Simulation summary

Si(100)-(2×1):H with one H on each dimer atom, etch step (*Ge)2(*GeH)SiH + HCl(g) → (*Ge)(*GeH)SiHCl + *GeH (HCl breaking the Si-Ge back bond; Ge in place of three of the site's Si neighbours), 1.18 nm^2 surface supercell by RPBE//r2SCAN+rVV10 (remark: not checked against measurements) => adsorption energy of the unreacted molecule (negative = exothermic) 0.14 eV, ΔE_rxn (separated reactants → product, most favourable site found) 0.30 eV
SiO2(0001) (α-quartz, 9.7 geminal SiOH/nm²), etch step (*O)2SiF2 + CH2F2(g) → (*O)SiF3 + *OCH2F (CH2F2 breaking the Si-O back bond), supercell cross-section 1.44 nm² by r2SCAN+rVV10 (remark: not checked against measurements) => adsorption energy of the pre-reaction complex (negative if exothermic) -0.39 eV, energy change on forming the product from the separated reactants 1.20 eV, ΔE_rxn (separated reactants → product, best site found) 0.34 eV